Calculated properties

CaScPt2 (P4/mmm) | r²SCAN | resistivity rise at 300 K: 0.35 % per K | resistivity at 77 K: 1.5 μΩ cm | resistivity of 8nm wire along best of three axes at 300 K: 12 μΩ cm | current weighted mean free path at 300 K: 15 nm | Drude lifetime at 300 K: 17 fs | electronic thermal conductivity by Wiedemann Franz at 300 K: 100 W/(m K)
BaCaMg17 (R3m) | r²SCAN | plasma energy: 3.6 eV | root mean square Fermi speed: 0.50 ×10⁶ m/s | coupling weighted logarithmic mean phonon energy: 17 meV | coupling weighted root mean square phonon energy: 20 meV | lambda times mean square phonon energy: 130 meV² | phonon energy below which half of lambda lies: 19 meV
monoclinic Ti2Nb2C3 (C2/m) | r²SCAN | phonon-limited resistivity at 300 K: 28.0 μΩ cm
double perovskite barium magnesium tungstate (Fm-3m) | r²SCAN | highest phonon frequency: 811 cm-1 | mean phonon frequency: 323 cm-1 | Debye temperature of the mean phonon frequency: 619 K | widest phonon gap: 89 cm-1 | zero point energy: 60.0 meV/atom | isochoric specific heat at 298 K: 0.343 J/(g K)
monoclinic Ba5CaTe6 (C2/m), temperature: 300 K | r2SCAN+rVV10 | lattice thermal conductivity (a): 3.6 W/(m K) | lattice thermal conductivity (b): 3.3 W/(m K) | lattice thermal conductivity (c): 3.6 W/(m K)
tetragonal Zr2Pd2InSb (I-42d) | HSE06 + spin-orbit coupling | undoped Seebeck coefficient (a, 300 K): -364 μV/K | undoped Seebeck coefficient (a, 600 K): -188 μV/K | undoped Seebeck coefficient (a, 900 K): -146 μV/K | undoped Seebeck coefficient (c, 300 K): -445 μV/K | undoped Seebeck coefficient (c, 600 K): -324 μV/K | undoped Seebeck coefficient (c, 900 K): -270 μV/K
orthorhombic YCuS2 (Pnma), Cu 2p XPS peak, reference: copper, in space group 225 | r²SCAN | binding energy from the valence band top: 932.27 eV | binding energy shift: -0.43 eV | initial state part of the shift: -1.44 eV | screening part of the shift: 1.01 eV
monoclinic SnGeTe2 (Pm), electrons in the conduction band | HSE06 + spin-orbit coupling | Seebeck coefficient at 900 K (doping 1e+19 per cm³): -150 μV/K | Seebeck coefficient at 900 K (doping 1e+20 per cm³): -208 μV/K | Seebeck coefficient at 900 K (doping 1e+21 per cm³): -134 μV/K